DFT results

| formula | symmetry | case | method | remark | result |
|---|---|---|---|---|---|
| H2Al2TeSeO10 | C2 | - | DFT (LDA) | doubtful | directionally averaged hole effective mass (harmonic mean) 3.190 m₀ |
| ZnPSeS₂ | C2/m | - | rVV10 | - | directionally averaged hole effective mass (harmonic mean) 0.655 m₀; Hill-averaged shear modulus GH 14.33 GPa; Young's modulus (Voigt–Reuss–Hill average) 37.44 GPa; Voigt-Reuss-Hill Poisson ratio ν_VRH 0.306 |
| MoTlOCl4 | C2 | - | rVV10 | - | directionally averaged hole effective mass (harmonic mean) 1.124 m₀; Hill-averaged shear modulus GH 12.23 GPa; Young's modulus (Voigt–Reuss–Hill average) 30.82 GPa; maximum local spin moment 0.457 μ_B; Voigt-Reuss-Hill Poisson ratio ν_VRH 0.261 |
| Rb₁₀CuAuO₄Te₂ | I4/mmm | - | DFT (PBEsol) | doubtful | directionally averaged hole effective mass (harmonic mean) 3.101 m₀ |
| MgHgGa₂Al₂S₆Se₂ | P1 | - | hybrid DFT (HSE06) | doubtful | directionally averaged hole effective mass (harmonic mean) 0.578 m₀ |
| MnZnCr3AlSe8 | R3m | - | DFT (r2SCAN) | - | directionally averaged hole effective mass (harmonic mean) 0.469 m₀; maximum local spin moment 4.318 μ_B; energy relative to the composition-weighted average of Mn₂Cr₃AlSe₈ and Zn₂Cr₃AlSe₈ in their R3̄m forms 0.691 meV atom⁻¹ |
| CaMgW₂O₈ | I4̄ | - | DFT (r2SCAN) | doubtful | directionally averaged hole effective mass (harmonic mean) 1.988 m₀ |
| Ba₃TaN₃ | Cmcm | - | DFT (r2SCAN) | - | directionally averaged hole effective mass (harmonic mean) 0.969 m₀ |
| ordered InP₀.₈As₀.₂ | I4̄ | - | HLE16 | - | directionally averaged hole effective mass (harmonic mean) 0.181 m₀ |
| MgBe₂Te₃ | Cc | - | mBEEF | - | directionally averaged hole effective mass (harmonic mean) 0.365 m₀ |
| CaBiBS₄ | C2/m | 2D slab, 1-layer | GLLB-SC | doubtful | directionally averaged hole effective mass (harmonic mean) 0.594 m₀ |
| YHBrI | P3̄m1 | - | r²SCAN+rVV10 | doubtful: differences from other cells or methods may come from unequal k-meshes, smearings or other settings | directionally averaged hole effective mass (harmonic mean) 1.050 m₀ |